DFT results

crystal	symmetry	theory	κ_L (Slack, 300 K) [W m-1 K-1]
AsF5	P63/mmc	Slack's formula on rev-vdW-DF2's elastic constants	0.2
Au1 Ca8 Gd15 O32	C2/m	Slack's formula on r2SCAN's elastic constants	1.1
Co8 O32 Os1 S7	Pm	Slack's formula on r2SCAN+U's elastic constants	1.9
Ba4 Ca1 Fe6 La1 O16	P4/mmm	Slack's formula on r2SCAN+U's elastic constants	5.6
As7 Cr8 O48 Pa1 Sn7 Ti1	C2	Slack's formula on r2SCAN+U's elastic constants	5.0
Gd1 In31 O48	R3̄	Slack's formula on r2SCAN's elastic constants	1.4